Q: What does HSE06-D3(BJ)//r²SCAN+rVV10 give for the reaction O-Si(nPr)(OMe)2* + H2O → O-Si(nPr)(OH)(OMe)* + MeOH (co-reactant's ligand exchange; following O-H* + Si(nPr)(OMe)3 → O-Si(nPr)(OMe)2* + MeOH; the grafted Si is bonded to one O of the surface) on α-cristobalite SiO2(101) with 4.9 single silanols per nm² (1.63 nm² cell) (remark: r2SCAN+rVV10 missed its lab check on barriers; a higher saddle may lie on the way)?
A: The E_a (relative to the adsorbed state) is 1.46 eV, the TS energy vs. separated reactants is 0.75 eV and the energy barrier of the reverse surface reaction, from adsorbed products is 1.16 eV.

Task: estimate the rev-vdW-DF2//r²SCAN+rVV10 result for the reaction H2(g) + Br* → H* + HBr(g) (exchange with a surface group; the two bonds swap partners) at a surface Si atom on bromine-passivated silicon (111) surface (lateral cell area of 1.15 nm²) (remark: not checked against measurements; a higher saddle may lie on the way).
Answer: E_a (relative to the adsorbed state) 1.27 eV, TS energy vs. separated reactants 2.14 eV, energy barrier of the reverse surface reaction, from adsorbed products 1.66 eV and overall reaction barrier, maximum energy rise from any state to a subsequent state, including product desorption 2.14 eV